Simulation summary

[PET-OMat-S (machine-learned potential)] CuAu-ordered CuInS2 [P-4m2], substitutional Bi impurity at the Cu site, 1 in 8: substitutional energy = 2.13 eV
[PBEsol] Ti5Pd [Cmmm], substitutional W impurity at the Ti site (site 2 of 3), 1 in 20: substitutional energy = 0.26 eV
[r2SCAN-L] VZn7 [Fm-3m], substitutional Mo impurity at the vanadium site, 1 in 4 (remark: doubtful: it includes the strain energy of another functional's geometry): substitutional energy = -0.14 eV
[HSE06] ReSTe [F-43m], substitutional Cd impurity at the Re site, 1 in 16 (remark: doubtful: it includes the strain energy of another functional's geometry): substitutional energy = 2.94 eV
[MACE-MPA-0 (machine-learned potential)] Zr2VAl3 [R-3m], substitutional Ge impurity at the Al site, 1 in 12: substitutional energy = -0.35 eV
[HSE06] SrCo2Al9 [P6/mmm], Zn substituting for Co, 1 in 4: substitutional energy = 2.85 eV
[r2SCAN+SOC] SrPt6Ga4 [P-6m2], substitutional Hg impurity at the Ga site (9-fold site), 1 in 12: substitutional energy = 2.49 eV
[HSE06] La8As3PS4 [R-3m], Te substituting for S (site 2 of 2), 1 in 8 (remark: doubtful: it includes the strain energy of another functional's geometry): substitutional energy = 1.40 eV
[r2SCAN+rVV10] AgSe2NbO7 [Cmcm], substitutional S impurity at the Se site, 1 in 8 (remark: doubtful: it includes the strain energy of another functional's geometry): substitutional energy = -0.97 eV
[SevenNet-l3i5 (machine-learned potential)] Sn2Sb2Se5 [P-3m1], As substituting for Sb, 1 in 8 (remark: doubtful: it includes the strain energy of another functional's geometry): substitutional energy = 0.46 eV
[PBEsol] ZrPdSi [Pnma], Hf substituting for Zr, 1 in 8: substitutional energy = 0.19 eV
[optB88-vdW] SrRhAl4Si2 [P4/mmm], substitutional Ga impurity at the Al site, 1 in 16 (remark: doubtful: it includes the strain energy of another functional's geometry): substitutional energy = 0.42 eV
[PBEsol] La2Zr2O7 pyrochlore, substitutional C impurity at the O site (next to 4 La), 1 in 28: substitutional energy = 9.98 eV
[LDA] A15 Mo3Ge [Pm-3n], Zn substituting for Ge, 1 in 8 (remark: doubtful: it includes the strain energy of another functional's geometry): substitutional energy = 0.31 eV
[HSE06] HfZrNbN3 [P-6m2], substitutional Ti impurity at the Hf site, 1 in 8: substitutional energy = 0.08 eV
[PBEsol] ordered Ga0.25Al0.75Sb [Pmm2], substitutional As impurity at the Sb site (next to 3 Al and 1 Ga), 1 in 16: substitutional energy = -0.42 eV
[r2SCAN+D3(BJ)] Ta2PdSe6 [C2/m], substitutional P impurity at the Se site (site 2 of 3), 1 in 18: substitutional energy = 1.39 eV
[LDA] LaYAgAl [P4mm], In substituting for Al, 1 in 8 (remark: doubtful: it includes the strain energy of another functional's geometry): substitutional energy = -0.28 eV
[r2SCAN] ordered Mg0.5Zn1.5RhSi [P3m1], substitutional As impurity at the Si site (site 1 of 2), 1 in 8: substitutional energy = 0.53 eV
[HSE06] thortveitite (Sc2Si2O7) [C2/m], Pb substituting for Si, 1 in 6: substitutional energy = 7.86 eV
[MACE-MPA-0 (machine-learned potential)] Ga3AlAs2Sb2 [P1], Sn substituting for Ga (site 2 of 3), 1 in 12: substitutional energy = 0.63 eV
[PBEsol] SnGe5SeTe5 [P1], substitutional Ga impurity at the Sn site, 1 in 4 (remark: doubtful): substitutional energy = 0.23 eV
[PBEsol] BaS2 [C2/c], substitutional Se impurity at the S site, 1 in 16: substitutional energy = 0.21 eV
[PET-OMat-S (machine-learned potential)] Ag2TeS [P1], Pt substituting for Ag (site 3 of 4), 1 in 16: substitutional energy = -0.07 eV
[optB88-vdW] La3In4Ge [I4/mcm], substitutional Sn impurity at the In site, 1 in 16 (remark: doubtful: it includes the strain energy of another functional's geometry): substitutional energy = -0.47 eV
[PBEsol] cubic perovskite BaNbO3, substitutional Rb impurity at the Ba site, 1 in 8 (remark: doubtful): substitutional energy = 1.31 eV
[vdW-DF2] rocksalt CdSe, substitutional Zr impurity at the Cd site, 1 in 27 (remark: doubtful: it includes the strain energy of another functional's geometry): substitutional energy = -2.82 eV
[r2SCAN] Ga2S2Te [I41md], Be substituting for Ga, 1 in 16: substitutional energy = 0.73 eV
[PBEsol] Pt2In3 [P-3m1], substitutional As impurity at the Pt site, 1 in 12 (remark: doubtful): substitutional energy = 2.03 eV
[r2SCAN] YTi2Pd9 [P4/mmm], Pt substituting for Pd (site 4 of 4), 1 in 18: substitutional energy = -0.40 eV
[PET-OMat-S (machine-learned potential)] CuNiP [F-43m], substitutional Zn impurity at the Ni site, 1 in 8: substitutional energy = 0.59 eV
[PET-OMAD-S (machine-learned potential)] Ag2Te2O7 [Imma], substitutional Nb impurity at the Te site (site 2 of 2), 1 in 8: substitutional energy = -6.79 eV